In2SbAs in P212121 by r2SCAN+rVV10 -> density ρ 5.37 g/cm³, formation energy with respect to competing phases 91 meV atom⁻¹, E_coh per atom 2.98 eV per atom
AlCoThH2 in P63/mmc by r2SCAN meta-GGA -> density ρ 8.28 g/cm³, formation energy with respect to competing phases 113 meV atom⁻¹, E_coh per atom 4.22 eV per atom, electronic density of states at the Fermi level N(EF) 0.45 per eV per atom
Ba3Sn2B3O9Br in C2221 by r2SCAN+rVV10 -> density ρ 5.09 g/cm³, formation energy with respect to competing phases 46 meV atom⁻¹, E_coh per atom 5.91 eV per atom
ZrBaO3 in I4/mcm by r2SCAN meta-GGA -> density ρ 6.18 g/cm³, formation energy with respect to competing phases -52 meV atom⁻¹, E_coh per atom 6.85 eV per atom [measured: ZrBaO3 (Pm-3m): density 6.26 g/cm³ (pycnometry)]